DFT results

Task: estimate the MS2 result for cubic perovskite TlMnCl3 (Pm-3m).
Answer: spin moment of Mn 4.34 μB
In experiments on TlMnCl3 (phase not stated), the ordered moment is 4.7 μB (for Mn, 4.2 K, neutron diffraction).